Computed values

ScIn$_{3}$Te$_{4}$, (100)-oriented film, thickness ~8 Å, Se replacing the outermost Te atoms; PBE; electron affinity 4.5 eV
monoclinic AlGaO$_{3}$, (100)-oriented surface, 15.7 Å thick layer; PBE; electron affinity 4.2 eV